Computed values

Q: What does r²SCAN+rVV10 give for MgHg2Te3 (P3m1)?
A: The density is 6.53 g/cm³, the energy above competing phases is 8 meV/atom and the cohesive energy is 2.24 eV/atom.

Task: estimate the r²SCAN result for orthorhombic VTa2N5 (Cmcm).
Answer: density 8.22 g/cm³, energy above competing phases 171 meV/atom and cohesive energy 6.58 eV/atom

Task: estimate the r²SCAN result for hexagonal Al2NiLi (P63/mmc).
Answer: density 3.61 g/cm³, energy above competing phases 128 meV/atom, cohesive energy 3.71 eV/atom and states at Fermi level 0.26 per eV per atom

Task: estimate the r²SCAN+U+rVV10 result for triclinic Mo3CaF20 (P-1).
Answer: density 3.55 g/cm³ and energy above competing phases 37 meV/atom

Task: estimate the r²SCAN result for hexagonal GaCuBa (P63/mmc).
Answer: density 5.61 g/cm³, energy above competing phases 113 meV/atom, cohesive energy 3.15 eV/atom and states at Fermi level 0.79 per eV per atom

Task: estimate the optB86b-vdW result for rhombohedral Y2Sr2As3 (R-3m).
Answer: density 4.43 g/cm³, energy above competing phases 86 meV/atom and states at Fermi level 0.34 per eV per atom

Q: What does r²SCAN+rVV10 give for hexagonal Al2ZnV2C (P63/mmc)?
A: The density is 4.95 g/cm³, the cohesive energy is 4.79 eV/atom and the states at Fermi level is 0.784 per eV per atom.

Q: What does r²SCAN give for hexagonal Pt2Ru3 (P63/mmc)?
A: The density is 16.17 g/cm³, the energy above competing phases is 15 meV/atom, the cohesive energy is 6.06 eV/atom and the states at Fermi level is 0.79 per eV per atom.